Simulation summary

| Compound | System | Functional | Remark | Reaction energy, ΔE [eV] |
|---|---|---|---|---|
| Ge dangling bond with two Ge and one O back bonds near the Ge(001)/Al2O3 interface | 0.3 Å into the Ge from interface 2, the lower (001) face of Ge against Al2O3, total charge 0, reaction: Ge-H + HF → Ge-F + H2 | r2SCAN+rVV10 | one path at one site in one model; the reactants have a lower arrangement; the products have a lower arrangement; not checked against measurements | 0.66 |
| regular Al-O bond near the interface of Al2O3 on GaN(0001) | 1.1 Å into the amorphous Al2O3 from interface 2, the N face, (000-1), of GaN against Al2O3, total charge 0, reaction: among the atoms of Al-O + HF, a step that breaks Al-O and O-H and forms Al-O and O-H | HISS | one path at one site in one model; not checked against measurements | 0.43 |
| an O vacancy near the interface of SiO2 on Ge(001) | 0.5 Å into the amorphous SiO2 from interface 1, total charge 0, reaction: Si-Ge + H2 → Si-H + H-Ge | HISS | one path at one site in one model; an end point may not be fully relaxed; may include a change elsewhere in the stack; the path dips below its start; the reactants have a lower arrangement; not checked against measurements | -0.95 |
| a Ge dangling bond (backed by two Si and one Ge) near the interface of SiO2 on relaxed Si0.5Ge0.5(001) | 0.5 Å into the Si0.5Ge0.5 from interface 2, total charge 0, reaction: Ge-H → bare Ge + H in a nearby bond | HISS | one path at one site in one model; the products have a lower arrangement; the same calculation in HSE06 missed its lab check | 2.15 |